We ran DD-PBE0 on HSE06 geometries on substitutional vanadium in alpha-germanium (at the measured lattice, charge -1, spin 1, about Td symmetry, nucleus: Ge with 3 Ge at 2.44 Å and 1 V at 2.47 Å, 2.47 Å from the atom with the most spin, mean of 4 alike) (remark: the isotropic part lacks core polarization) and found that its isotropic hyperfine coupling A_iso of the ⁷³Ge nucleus is 21.7 MHz and its b(⁷³Ge) (hyperfine tensor with A∥ = a + 2b) is 0.93 MHz.

We ran DD-PBE0 on HSE06 geometries on the point defect Hg_Si in zinc blende Si0.5Ge0.5 (an ordered alloy, charge 0, spin 1, about C3v symmetry, nucleus: Ge with 3 Si at 2.36 to 2.39 Å and 1 Hg at 2.59 Å, with the most spin, mean of 3 alike) (remark: the ground state is unsure; the isotropic part lacks core polarization) and found that its isotropic hyperfine coupling A_iso of the ⁷³Ge nucleus is -9.54 MHz and its b(⁷³Ge) (hyperfine tensor with A∥ = a + 2b) is -5.30 MHz.

We ran DD-PBE0 on HSE06 geometries on N on O's site next to Y on Ge's site in α-quartz GeO2 (P3121) (charge +1, spin 1/2, about C1 symmetry, nucleus: Ge with 3 O at 1.73 to 1.79 Å and 1 N at 1.89 Å, part of the defect, 1.89 Å from the atom with the most spin) (remark: a lower, rearranged state exists; the isotropic part lacks core polarization) and found that its isotropic hyperfine coupling A_iso of the ⁷³Ge nucleus is 20.0 MHz and its b(⁷³Ge) (hyperfine tensor with A∥ = a + 2b) is 0.63 MHz.

We ran HSE06 hybrid DFT on the V_N-Ge_Al associate in wurtzite aluminium nitride (charge +1, spin 1/2, about Cs symmetry, nucleus: Ge with 3 N at 1.93 Å, part of the defect and with the most spin) (remark: the isotropic part lacks core polarization) and found that its isotropic hyperfine coupling A_iso of the ⁷³Ge nucleus is -414 MHz and its b(⁷³Ge) (hyperfine tensor with A∥ = a + 2b) is -9.60 MHz.